First-principles data

Pt3TeSe5 (space group P3m1); BEEF-vdW; calculated band gap: 0.00 eV
wurtzite-stannite Cu2MgSiSe4, +2.4% uniaxial strain along [010]; HSE; calculated band gap: 2.08 eV
In4As2PSb (space group I-4), +2% biaxial strain in the (001) plane; SG4; calculated band gap: 0.00 eV
SrBaGe2O6 (space group Fm-3m); HSE; calculated band gap: 1.52 eV
potassium rhodium oxide (KRhO2) (space group R3m); GGA-PBEsol; calculated band gap: 1.37 eV
Sn2ZnBeSb3P (space group P1); evGW0@r2SCAN; calculated band gap: 0.63 eV
hafnium nickel germanide (HfNiGe) (space group Pnma), on the lattice of TiNiGe; DFT-LDA; calculated band gap: 0.00 eV
gallium aluminum arsenide (GaAl2As3) (space group I-4m2), at 1 GPa; r²SCAN; calculated band gap: 1.77 eV